DFT results

compound; method; remark; log10 of the forward rate constant in s⁻¹ (200 °C); log10 of the forward rate constant in s⁻¹ (300 °C); log10 of the forward rate constant in s⁻¹ (400 °C); log10 of the backward rate constant in s⁻¹ (300 °C, per site at unit coverages)
bromine transfer from adsorbed HfBr3 to the Si-terminated HfSi(210) surface (b < c < a setting) to form adsorbed HfBr2; harmonic transition-state theory on RPBE//rev-vdW-DF2; the saddle has no imaginary mode on a rigid slab; 5.5; 6.7; 7.6; 9.9